First-principles data

According to PBEsol, AuCuSn2 (space group P-3m1) (+1.2% uniaxial strain along [0001]) has a volume of 20.4 Å³ per atom.